Simulation summary

| crystal | system | theory | remark | result |
|---|---|---|---|---|
| extra Ga atom at an interstitial site near the amorphous Al₂O₃/amorphous InGaZn₄O₇ interface | 0.2 Å from interface 1 on the a-Al₂O₃ side, q = +3: 4 O neighbours, q = +1: 3 O + 2 Zn neighbours | TASK | one site in one model; one charge is only metastable; includes a wider rearrangement of the stack; the defect moves or rebonds away from this site; not converged with the cell's size; its depth differs with its charge; the same calculation in HSE06 missed its lab check | (+3/+2) charge transition level above the VBM of amorphous InGaZn₄O₇ 2.53 eV |
| extra In atom at an interstitial site near the amorphous HfO₂/amorphous InGaZn₄O₇ interface | 2.7 Å into the amorphous HfO2 from interface 1, bonded to 5 O at charge +3, bonded to 2 Hf + 3 O at charge +1 | HSE06 hybrid DFT | one site in one model; one charge is only metastable; not converged with the cell's size; this method missed its lab check | (+3/+2) charge transition level above the VBM of amorphous InGaZn₄O₇ 4.66 eV; energy from the +3/+2 transition level up to the amorphous InGaZn₄O₇ CBM -2.19 eV; (+3/+2) charge transition level above the VBM of amorphous HfO₂ 4.45 eV; energy from the +3/+2 transition level up to the amorphous HfO₂ CBM 1.11 eV; (+3/+1) charge transition level above the VBM of amorphous InGaZn₄O₇ 3.64 eV; energy from the +3/+1 transition level up to the amorphous InGaZn₄O₇ CBM -1.16 eV |